formula	symmetry	case	method	remark	result	measured
awaruite (Ni3Fe)	-	Rh on the Ni site (Rh_Ni), 1/24 substitution	DFT-HSE06	-	density of states within about 0.4 eV of the Fermi level 0.225 states/eV per atom; spin polarisation near the Fermi level -4.98 %; largest spin moment on one atom 3.525 μB	-
2H β-GaSe	-	Ir on the Ga site (Ir_Ga), 1/16 substitution	DD-PBE0	doubtful	net spin moment of the cell 0.500 μB; largest spin moment on one atom 0.258 μB	-
Hf2ZrSn2S10	Cm	-	r2SCAN+rVV10	-	mean electron mass 0.54 electron masses	-
(1 0 0)-oriented YMn2Ge2 surface	I4/mmm	d_slab = 7.8 Å	BEEF-vdW	doubtful: it includes the strain energy of another functional's geometry	surface energy 1.7 J/m²	-
Ca2GaGeAs	P2_1/m	-	DFT (LDA)	-	density of states within about 0.2 eV of the Fermi level 0.164 states/eV per atom	-
(0 0 1)-oriented AgBO2 surface	C2/c	d_slab = 9.5 Å	DFT-HSE06	-	ionization potential 7.4 eV	-
(11-20)-oriented Ag6Al surface	R-3	d_slab = 11.3 Å	MS0	-	density of states within about 0.2 eV of the Fermi level 0.311 states/eV per atom	-
Ti4ZnGa11	P4mm	-	DFT-PBEsol	-	bulk modulus 112 GPa	-
orthorhombic Cu3AsS4	-	W on the As site (W_As), 1/4 substitution	PET-OMat-S (machine-learned potential)	-	substitution energy -0.9 eV	-
(11-20)-oriented ordered AlP0.2Sb0.8 surface	R3m	d_slab = 4.3 Å	DFT-HSE06	-	ionization potential 5.7 eV	-
rhombohedral Ni3C	-	-	DFT-r2SCAN	-	volume 10 Å³ per atom	-
FeNi5	P4/mmm	-	WC	-	net moment 0.9 μB per atom	-
(10-10)-oriented CeSn surface	P6_3/mmc	d_slab = 7.5 Å	DFT-HSE06	doubtful: the gap is so narrow that the bands may be crossed or inverted	calculated smallest direct gap 0.050 eV	-
FeCoNiB3	Cm	neutral vacant Ni site (Va_Ni) (site 1 of 2), supercell size: 36 atoms	HISS	-	density of states within about 0.4 eV of the Fermi level 0.148 states/eV per atom; spin polarisation near the Fermi level 17.77 %; net spin moment of the cell 18.09 μB; largest spin moment on one atom 2.490 μB	-
Be4B	P4/nmm	(100) surface, 10.0 Å film	r2SCAN+D3(BJ)	-	surface energy 2.5 J/m²	-
Np4O4IBr3	I4mm	-	SevenNet-l3i5 (machine-learned potential)	doubtful: it includes the strain energy of another functional's geometry	energy of formation -2.3 eV per atom	-
Ba3NiO4	R-3c	Sn on the Ni site (Sn_Ni), 1/4 substitution	DFT-r2SCAN	-	lattice constant a 7.836 Å; lattice constant c 17.11 Å; mean distance from the doped site to its 3 nearest neighbours 2.036 Å; change in volume per atom 2.868 %	-
CsCl-type PdAl	-	Sb on the Pd site (Sb_Pd), 1/16 substitution	MS-PBEl	-	density of states within about 0.4 eV of the Fermi level 0.283 states/eV per atom	-
Ca2Zn3Al	P63/mmc	(10-10) surface, 4.8 Å film	DFT-HSE06	-	calculated band gap 0.0 eV	-
Ag2ZnSnS3Te	P1	-	DFT-HSE06	-	calculated widest gap near the Fermi level 0.938 eV; calculated gap between filled and empty levels 0.938 eV	-
K4Ca4AsP3	I4mm	-	DFT-HSE06	-	density 2.095 g/cm³; mean distance to the nearest neighbour 3.010 Å; lattice constant a 7.135 Å; lattice constant c 15.09 Å; mean distance from As to its 5 nearest neighbours 3.011 Å; mean distance from P to its 5 nearest neighbours 2.957 Å	-
(1 0 0)-oriented InSbSe3 surface	Pnma	d_slab = 5.0 Å	DFT-PBEsol	-	ionization potential 5.3 eV	-
TiTaMoRh	F-43m	Fe on the Mo site (Fe_Mo), 1/8 substitution	DFT-HSE06	doubtful: it includes the strain energy of another functional's geometry	substitution energy 1.0 eV	-
MnWN2	P6_3/mmc	neutral vacant W site (Va_W), supercell size: 32 atoms	DFT-HSE06	-	density of states within about 0.4 eV of the Fermi level 0.167 states/eV per atom; spin polarisation near the Fermi level 86.21 %; largest spin moment on one atom 3.773 μB	-
Ag2SnTe3	Fdd2	I on the Te site (I_Te) (site 1 of 3), 1/12 substitution	DFT-PBEsol	-	calculated widest gap near the Fermi level 0.313 eV; calculated gap between filled and empty levels 0.000 eV	undoped Ag2SnTe3 (phase not stated): band gap = 0.08 eV (thermal gap, transport)
LaPt3Cu2	P6/mmm	-	DFT-HSE06	-	density of states within about 0.4 eV of the Fermi level 0.366 states/eV per atom	-
NiO2	P6_3mc	2D sheet, number of layers: 2	rVV10	-	mean electron mass 0.91 electron masses	-
In2GaAsSb2	I-4m2	Al substituting for In, 1 in 10	r2SCAN0	-	calculated widest gap near the Fermi level 1.106 eV; calculated gap between filled and empty levels 1.106 eV	-
Pb3SnSe2Te2	Cm	(010) surface, 11.0 Å film	DFT-HSE06	-	calculated band gap 0.9 eV	-
Ti3MoCo2	-	slab cut parallel to the (101) plane, around 9 Å thick, {310} surface in the parent cubic setting	DFT-PBEsol	-	density of states within about 0.2 eV of the Fermi level 1.106 states/eV per atom	-
InGa2Sb3	Cc	Ti on the Ga site (Ti_Ga) (site 1 of 2), 1/12 substitution	B3LYP	-	calculated widest gap near the Fermi level 0.544 eV; calculated gap between filled and empty levels 0.544 eV; net spin moment of the cell 1 μB; largest spin moment on one atom 0.975 μB	-
(0 1 0)-oriented ordered CdS0.2Te0.8 surface	Cm	d_slab = 9.0 Å	DFT-HSE06	-	calculated band gap 2.2 eV	-